{"compound": "Ga2Au2Se3S", "space_group": "Pm, monoclinic", "system": "lattice fixed to that of Au2Al2Se3S", "method": "r2SCAN+D3(BJ)", "remark": "without LO-TO splitting", "highest zone-center phonon [cm⁻¹]": 361}
{"compound": "InSbS4", "space_group": "P2/m, monoclinic", "system": "[010] axis strained uniaxially by -1.5%", "method": "r2SCAN+D3(BJ)", "remark": "without LO-TO splitting", "highest zone-center phonon [cm⁻¹]": 349}
{"compound": "Ru (ruthenium)", "system": "[0001] axis strained uniaxially by -1.5%", "method": "N12", "remark": "without LO-TO splitting", "highest zone-center phonon [cm⁻¹]": 277}
{"compound": "Pb4GeSn3", "space_group": "Cm, monoclinic", "method": "PET-OMat-S (machine-learned potential)", "remark": "without LO-TO splitting", "highest zone-center phonon [cm⁻¹]": 175}
{"compound": "RuCoMn2Y2Ge4", "space_group": "C222, orthorhombic", "method": "MACE-MPA-0 (machine-learned potential)", "remark": "without LO-TO splitting", "highest zone-center phonon [cm⁻¹]": 263}
{"compound": "black orthorhombic cesium lead iodide", "system": "+1% biaxial strain parallel to (001), zero out-of-plane strain", "method": "GGA-PBEsol", "remark": "without LO-TO splitting", "highest zone-center phonon [cm⁻¹]": 114}
{"compound": "CdSnTe2", "space_group": "P3m1, trigonal", "system": "+3% biaxial strain parallel to (0001), zero out-of-plane strain", "method": "rVV10", "remark": "without LO-TO splitting", "highest zone-center phonon [cm⁻¹]": 153}
{"compound": "HgAg2SiS2Se2", "space_group": "Fmm2, orthorhombic", "method": "r²SCAN", "remark": "without LO-TO splitting", "highest zone-center phonon [cm⁻¹]": 480}
{"compound": "Mo2W3Nb4", "space_group": "P-3m1, trigonal", "method": "PET-OMAD-S (machine-learned potential)", "remark": "without LO-TO splitting", "highest zone-center phonon [cm⁻¹]": 238}
{"compound": "TiPtAl", "space_group": "P63/mmc", "system": "+2.4% uniaxial strain along [11-20], other dimensions held", "method": "PET-MAD-S 1.6 (machine-learned potential)", "remark": "without LO-TO splitting", "highest zone-center phonon [cm⁻¹]": 324}
{"compound": "half-Heusler PdZrGe", "space_group": "F-43m, cubic", "method": "SevenNet-0+D3(BJ) (machine-learned potential)", "remark": "without LO-TO splitting", "highest zone-center phonon [cm⁻¹]": 178}
{"compound": "fluorite-type iron disilicide", "system": "+3.6% biaxial strain parallel to (001), zero out-of-plane strain", "method": "r²SCAN", "remark": "doubtful: differences from other cells or methods may come from unequal k-meshes, smearings or other settings; without LO-TO splitting", "highest zone-center phonon [cm⁻¹]": 281}
{"compound": "V2S5 (vanadium pentasulfide)", "space_group": "P2_1/m, monoclinic", "method": "r2SCAN+D3(BJ)", "remark": "without LO-TO splitting", "highest zone-center phonon [cm⁻¹]": 562}
{"compound": "GaScN2", "space_group": "R-3m, rhombohedral", "system": "[0001] axis strained uniaxially by +2%", "method": "GGA-PBEsol", "remark": "without LO-TO splitting", "highest zone-center phonon [cm⁻¹]": 627}
{"compound": "Al3Ni2Pt", "space_group": "P4/mmm, tetragonal", "method": "LDA", "remark": "without LO-TO splitting", "highest zone-center phonon [cm⁻¹]": 369}
{"compound": "NiRu3Mo2", "space_group": "P-6m2, hexagonal", "method": "HSE", "remark": "without LO-TO splitting", "highest zone-center phonon [cm⁻¹]": 292}
{"compound": "GaIr2Y2", "space_group": "Immm, orthorhombic", "method": "r²SCAN", "remark": "without LO-TO splitting", "highest zone-center phonon [cm⁻¹]": 229}
{"compound": "Nb2Mg3O8", "space_group": "C2/m, monoclinic", "system": "-4.5% axial strain along [001] at fixed cross-section", "method": "HISS", "remark": "without LO-TO splitting", "highest zone-center phonon [cm⁻¹]": 916}
{"compound": "Ge4S2SeTe", "space_group": "Cm, monoclinic", "system": "0.5 GPa", "method": "MACE-MPA-0 (machine-learned potential)", "remark": "without LO-TO splitting", "highest zone-center phonon [cm⁻¹]": 243}
{"compound": "AlIrTa", "space_group": "P-62m, hexagonal", "method": "GGA-PBEsol", "remark": "without LO-TO splitting", "highest zone-center phonon [cm⁻¹]": 347}
{"compound": "BSi2P", "space_group": "I-42d, tetragonal", "method": "AM05", "remark": "without LO-TO splitting", "highest zone-center phonon [cm⁻¹]": 766}
{"compound": "Zr2Se3Te", "space_group": "P3m1, trigonal", "method": "r2SCAN+D3(BJ)", "remark": "without LO-TO splitting", "highest zone-center phonon [cm⁻¹]": 256}
{"compound": "ZrAgGa2", "space_group": "P4/mmm", "system": "at 6 GPa", "method": "GGA-PBEsol", "remark": "without LO-TO splitting", "highest zone-center phonon [cm⁻¹]": 244}
{"compound": "ZnSn2O3", "space_group": "P2_1/m, monoclinic", "method": "HSE", "remark": "without LO-TO splitting", "highest zone-center phonon [cm⁻¹]": 606}
{"compound": "ZnBeMgSe3", "space_group": "P3m1, trigonal", "system": "+1.2% shear deformation between [1-100] and [0001]", "method": "r²SCAN", "remark": "without LO-TO splitting", "highest zone-center phonon [cm⁻¹]": 517}
{"compound": "Al4PdSi", "space_group": "P4/mmm, tetragonal", "method": "r²SCAN", "remark": "doubtful; without LO-TO splitting", "highest zone-center phonon [cm⁻¹]": 335}
{"compound": "InAgSTe", "space_group": "Cc, monoclinic", "method": "GGA-PBEsol", "remark": "without LO-TO splitting", "highest zone-center phonon [cm⁻¹]": 289}
{"compound": "NiRhCa", "space_group": "Imma, orthorhombic", "method": "GGA-PBEsol", "remark": "without LO-TO splitting", "highest zone-center phonon [cm⁻¹]": 265}
{"compound": "Mg4SSe2Te", "space_group": "P-4m2, tetragonal", "system": "[110] axis strained uniaxially by -0.8%", "method": "GGA-PBEsol", "remark": "without LO-TO splitting", "highest zone-center phonon [cm⁻¹]": 336}
{"compound": "IrLiTe2", "space_group": "P-3m1, trigonal", "system": "+2.25% shear deformation between [11-20] and [1-100]", "method": "PET-OMAD-S (machine-learned potential)", "remark": "without LO-TO splitting", "highest zone-center phonon [cm⁻¹]": 331}
{"compound": "Sc3LuO6", "space_group": "R3, rhombohedral", "system": "lattice fixed to that of LaSc3O6", "method": "r²SCAN", "remark": "without LO-TO splitting", "highest zone-center phonon [cm⁻¹]": 600}
{"compound": "WScN3", "space_group": "P2_1/m, monoclinic", "method": "PET-OMAD-S (machine-learned potential)", "remark": "without LO-TO splitting", "highest zone-center phonon [cm⁻¹]": 958}